r²SCAN predicts that Hf3Ni7P4 [C2/m] has a maximum ρλ over the transport axes of 36.1 ×10⁻¹⁶ Ω m². r²SCAN gives Y8C5 [C2/m] a formation energy from the elements of -0.37 eV per atom. r²SCAN gives Ba2Ag2Au15 [R-3m] an optical dielectric constant (real part, 633 nm) of -13 and an imaginary permittivity ε″ at 633 nm of 11. r²SCAN gives TiWIr6 [P4/mmm] a Ti 3d contribution to N(EF) in states per eV per Ti atom of 0.15, a W 5d contribution to N(EF) in states per eV per W atom of 0.18 and an Ir 5d contribution to N(EF) in states per eV per Ir atom of 0.29.